Simulation summary

Calculations on MnBe12 (space group I4/mmm, No. 139) with DFT (r2SCAN) yield a D(E_F) of 0.18 per eV per atom.

Calculations on Ba12P6N (space group R-3, No. 148) with r2SCAN+rVV10 yield a calculated density of 4.29 g/cc.

With DFT (r2SCAN), we obtain for Mn3Pt12Si (space group P4/mmm, No. 123) a plasma energy of 4.07 eV, an RMS Fermi velocity of 3.62 ×10⁵ m/s, a ρλ of 11.9 ×10⁻¹⁶ Ω m², a smallest principal plasma frequency of 3.59 eV, an ω_p,max of 4.29 eV and a ρλ product along the best axis of 10.8 ×10⁻¹⁶ Ω m².

With DFT (r2SCAN), we obtain for Sc6Al2CO (space group Fm-3m) a per-atom electron population of the occupied Sc(3d) states of 1.8, a mean energy of the filled scandium 3d states measured from the Fermi level of -2.16 eV, a per-atom electron population of the occupied Al(3p) states of 2.8, a mean energy of the filled aluminum 3p states measured from the Fermi level of -1.98 eV, a per-atom electron population of the occupied C(2p) states of 3.5 and a mean energy of the filled carbon 2p states measured from the Fermi level of -3.09 eV.